DFT results

We ran HSE06@PBE on SnGe₃Se₄ [No. 6] and found that its calculated E_gap is 1.07 eV.